According to r2SCAN+rVV10, C26H32Cl2MnN4O2 (space group P-1) has a hole effective mass at 6° from the b axis of 1.6 m₀ and a hole effective mass mh* at 4° from [100] of 20 m₀.

According to r²SCAN, MgSr2S3 (space group P-3m1) has an effective mass of holes in the a–b plane of 1.2 m₀ and a hole effective mass along [001] of 0.46 m₀.

According to r2SCAN+rVV10, Ag2RbSbS4 (space group P3_221) has an effective mass of holes in the a–b plane of 0.54 m₀ and a hole effective mass along [001] of 0.83 m₀.

At the r²SCAN level, AlZnAsS (space group R3m) shows an effective mass of holes in the a–b plane of 0.39 m₀ and a hole effective mass along [001] of 2.4 m₀.

According to r²SCAN, RhAlCdS4 (space group P4_122) has an effective mass of holes in the a–b plane of 3.2 m₀ and a hole effective mass along [001] of 1.3 m₀.

According to r2SCAN+rVV10, Bi4Al2Sr3 (space group C2/c) has a hole effective mass at 14 degrees from the direction perpendicular to the ab plane of 0.085 m₀ and a hole mass mh (⊥ to that direction) of 0.47 m₀.

At the r2SCAN+rVV10 level, ordered Sn0.75Ge0.25Se (space group Pmn2_1) shows a hole effective mass along [001] of 0.14 m₀, a b-axis hole mass mh,b of 0.18 m₀ and a mh* (∥ a) of 0.23 m₀.

At the r²SCAN level, AgAsF6 (space group R-3) shows a hole effective mass along [001] of 19 m₀.